Simulation summary

According to r²SCAN+rVV10, the reaction SiH2Cl* + H* → SiH2* + HCl(g) (elimination from an adsorbed fragment; the group's Cl leaves with the other site's H) at the two atoms of one dimer (Ge-SiH2Cl and Ge-H) on otherwise H-terminated Ge(001)-(2×1) (lateral cell area of 2.56 nm²) has a ΔZPE of the activation barrier, relative to the path's initial state of -0.07 eV. At the r²SCAN+rVV10 level, the reaction O-InEt2* + NH3 → O-InEt(NH2)* + C2H6 (co-reactant's ligand exchange; following O-H* + InEt3 → O-InEt2* + C2H6; the grafted In is bonded to one O and one OH of the surface) on α-cristobalite SiO2(101) with a single-silanol surface concentration of 4.9 × 10¹⁴ cm⁻² (lateral cell size 1.63 nm²) shows a zero-point correction to the barrier height measured from the adsorbed reactants of -0.14 eV, a vibrational zero-point contribution to the saddle-point energy relative to the reactants at infinite separation of -0.03 eV and a zero-point energy correction to the reaction energy (separated reactants to separated products) of 0.06 eV. According to r²SCAN+rVV10, the reaction Si-N-H* + BCl3 → Si-N-BCl2* + HCl (next cycle's ligand exchange; following N-H* + SiCl4 → N-SiCl3* + HCl and then N-SiCl3* + NH3 → N-SiCl2(NH2)* + HCl and then N-SiCl2(NH2)* + NH3 → N-SiCl(NH2)2* + HCl and then N-SiCl(NH2)2* + NH3 → N-Si(NH2)3* + HCl; the grafted Si is bonded to one NH of the surface) on β-Si3N4(0001) with 6.0 NH2 and 6.0 NH per nm² (1.50 nm² cell) has a zero-point correction to the barrier height measured from the adsorbed reactants of -0.04 eV, a vibrational zero-point contribution to the saddle-point energy relative to the reactants at infinite separation of 0.06 eV, a ΔZPE of adsorption prior to reaction of 0.10 eV and a zero-point energy correction to the reaction energy (separated reactants to separated products) of -0.10 eV.